{"formula": "bare monoclinic-phase HfO₂ (001) substrate", "case": "O atom (in C2H5O; bonded to C, and to 2 Hf of the surface) of reacted Si(OEt)4 (split into C6H15O3Si (on Hf and O) and C2H5O (on Hf)), adsorbed at an areal density of 0.95/nm²", "xc": "PBEsol ΔSCF on r2SCAN+rVV10 geometries", "remark": "its lab check passed, but had no case like this; the surface is metastable, as it has a lower form; other products may be lower", "O 1s core ionization energy (relative to the vacuum level of the surface with no adsorbate, calibrated using one experimental peak) [eV]": 537.20, "O 1s CLS relative to the substrate component [eV]": 1.01}
{"formula": "TiB2", "sg": "P6/mmm", "case": "interstitial N, most stable site, N taken from N2 gas", "xc": "r2SCAN+rVV10 on rescaled r2SCAN geometries", "remark": "not checked against measurements", "dissolution energy neglecting zero-point vibrations [eV]": 4.57, "solution energy including r2SCAN zero-point energy [eV]": 4.63}
{"formula": "Ge(100)(2×1) with two H atoms per dimer (one on each Ge)", "case": "etch step (*Ge)2(*GeH)GeBr + HBr(g) → (*Ge)2GeBr2 + *GeH2 (HBr breaking the Ge-Ge dimer bond), periodic slab with a lateral area of 1.28 nm²", "xc": "HSE06-D3(BJ)//r2SCAN+rVV10", "remark": "its k-points omit Γ, so the gap may be too wide", "theoretical Eg of the thin slab before reaction, surface states included [eV]": 1.75, "E_HOMO (slab, before reaction, vs. vacuum) [eV]": -5.41, "pre-reaction lowest unoccupied energy level of the slab with respect to vacuum [eV]": -3.66, "theoretical band gap of the thin slab at the transition state, including surface states [eV]": 1.47, "theoretical HOMO–LUMO gap of the thin slab with the reaction products adsorbed, including surface states [eV]": 1.80}
{"formula": "bare, unpassivated (101) surface of the anatase polymorph of TiO₂", "case": "surface Ti atom (bonded to 5 O, and to Cl of the adsorbate; 0.8 Å below the adsorbate-free surface's top heavy atom; one of 2 alike) beside intact adsorbed SiH2Cl2, adsorbed at an areal density of 0.86/nm²", "xc": "r2SCAN+rVV10", "remark": "at best metastable, as a reacted form is lower", "minimum Ti–O bond length [Å]": 1.79, "length of the longest titanium–oxygen bond [Å]": 2.03, "Ti–Cl(ads) bond length [Å]": 2.95}
{"formula": "SiH₃/Si-terminated Mo₃Si(110) with an I precoverage of 5.9 nm⁻²", "case": "simulation cell of 1.35 nm² in the surface plane", "xc": "r2SCAN+rVV10//rev-vdW-DF2", "remark": "the same calculation in rev-vdW-DF2 missed its lab check on clean surfaces; an adsorbed state may be short-lived", "formation energy relative to SiH₄(g) and H₂(g) [eV]": 0.24, "adsorption energy penalty vs. the clean surface (positive = weaker binding) [eV]": 1.55}
{"formula": "pre-reaction complex for the gas-phase abstraction reaction Ga(C₂H₅)₃ + O → Ga(CH₃CH)(C₂H₅)₂ + OH", "case": "triplet spin state", "xc": "PW6B95-D3(BJ)//ωB97X-D3(BJ)", "remark": "not checked against measurements", "enthalpy relative to the separated reactants at 298 K [kJ/mol]": -155.5}
{"formula": "amorphous SiO₂ surface with 1.4 free OH/nm²", "case": "etch step (*O)3SiF + HF(g) + NH3(g) → (*O)2SiF2 + *OH + NH3(g) (HF breaking the Si-O back bond, with NH3 as the proton's relay), cleavage of the 1.65 Å bond of the Si initially coordinated by F at 1.58 Å and O at 1.63, 1.63 and 1.65 Å, cell area 1.45 nm²", "xc": "r2SCAN+rVV10", "remark": "one patch of a glass that a learned potential made; one site of one small amorphous model; the surface is metastable, as it has a lower form", "E_HOMO (slab, before reaction, vs. vacuum) [eV]": -8.04, "pre-reaction lowest unoccupied energy level of the slab with respect to vacuum [eV]": -2.21, "highest occupied energy level of the slab relative to vacuum after the reaction step and removal of any gaseous product [eV]": -7.85, "E_LUMO of the reacted slab (E_vac = 0, any gas product removed) [eV]": -2.01}
{"formula": "RuSi (ruthenium monosilicide)", "sg": "Pm3̄m, No. 221", "case": "fully relaxed (112)[111̄] shear deformation", "xc": "r2SCAN", "remark": "past the first instability in r2SCAN", "true shear stress at a shear strain of 14% [GPa]": 16.4, "true shear stress at a shear strain of 17.5% [GPa]": 18.3, "true shear stress at a shear strain of 21% [GPa]": 19.3, "true shear stress at a shear strain of 24.5% [GPa]": 19.7, "true shear stress at a shear strain of 28% [GPa]": 19.4, "true shear stress at a shear strain of 31.5% [GPa]": 18.7}
{"formula": "OH-terminated amorphous InGaZnO₄ (6.9 OH nm⁻²)", "case": "band of the bend of OH bonded to Ga (the lower in wavenumber of 2 such; one mode per cell) at the reacting site before the step O-H* + SiMe3(NMe2) → O-SiMe3* + HNMe2, lateral cell size 1.2 nm²", "xc": "r2SCAN+rVV10", "remark": "not checked against measurements; one small patch, and a learned potential made the glass", "integrated IR absorption intensity per cell, polarised along the surface normal [km/mol]": 25}
{"formula": "gas-phase dissociative ionization e⁻ + AsMe2(NEtMe) → AsMe(NEtMe) + CH3⁺ + 2 e⁻", "xc": "PBE0-D3(BJ)//ωB97X-D3(BJ)", "remark": "not checked against measurements", "Eth (thermochemical, 0 K) [eV]": 12.52}
{"formula": "second intermediate in the aqueous cleavage of the Ti-O bond of Ti(OH)3-OSi(OH)3 (a cluster model of a silicate of Ti) by F⁻", "case": "3 further explicit waters, etchant at 1 mol/L, a path on which the metal first binds the new group; at this point: with the bond whole and a new group other than water on the metal", "xc": "B3LYP-D4/C-PCM", "titanium–oxygen separation along the bond to the leaving group [Å]": 2.563, "angle of the new bond relative to the bond to the leaving group [°]": 78}
{"formula": "Co substituting for Sc at the Σ3 (112)[1-10] symmetric tilt grain boundary in L12 Al3Sc", "case": "1.22 solute atoms per nm²", "xc": "PBEsol + Landauer transport", "remark": "the same calculation in r2SCAN missed its lab check on pure metals' clean boundaries; what a magnetic solute adds depends strongly on the functional; the functionals differ on the solute's moment; may not be converged; its magnetic state is unsure", "spin-up channel area-specific resistance [fΩ m²]": 3.89, "specific resistance, ↓ spin channel only [fΩ m²]": 3.89}
{"formula": "Pt₂Al₃ intermetallic", "sg": "P3̄m1, No. 164", "case": "unsupported (011̄2) film with a thickness of 1.06 nm, made, 15-layer slab", "xc": "r2SCAN", "DOS at EF [states/(eV atom)]": 0.240}
{"formula": "diamond(111), with one H on each top C atom, after replacing 4.6 H per nm² by F", "case": "removal of one surface atom as CF2(g), lateral cell area of 0.88 nm²", "xc": "HSE06//r2SCAN+rVV10", "remark": "not checked against measurements; an upper bound", "ΔE_removal at the most favorable site found, with any ligands drawn from the surface [eV]": 9.61}
{"formula": "amorphous phase of In-Ga-Zn-O with 4:2:3 cation stoichiometry", "case": "O atom (bonded to 3 In and 1 Zn; 2.89 Å from the defect) at an O vacancy holding one H (charge -1; as H on metal; the missing O was bonded to 1 In, 1 Ga and 2 Zn; nearest metals Zn at 1.6 Å, Ga at 1.7 Å, Zn at 2.0 Å, In at 2.6 Å and Zn at 3.2 Å)", "xc": "r2SCAN", "remark": "such values missed their lab check; a learned potential made the glass; it may ionize in a larger cell; metals trap two of the electrons, and in HSE06 such forms are almost never as stable as charge +1; the sign means little, as η is near 1", "NQCC C_Q for ¹⁷O [MHz]": 2.04, "electric field gradient asymmetry parameter": 0.95}
{"formula": "AlN(0001) slab with a mixed top termination of 75% Al–OH and 25% Al–H₂O", "case": "surface O atom (bonded to H and Al, and to Al of the adsorbate; level with the adsorbate-free surface's top heavy atom; one of 3 alike) beside intact adsorbed AlCl3, adsorbed at an areal density of 1.00/nm²", "xc": "PBEsol ΔSCF on r2SCAN+rVV10 geometries", "remark": "its lab check passed, but had no case like this; the slab has an unscreened polarization field; the surface is metastable, as it has a lower form; the slab's own field lowers the top's lines by roughly 0.55 eV against the substrate's; a bond of the surface opens", "O 1s core ionization energy (relative to the vacuum level of the surface with no adsorbate, calibrated using one experimental peak) [eV]": 536.86}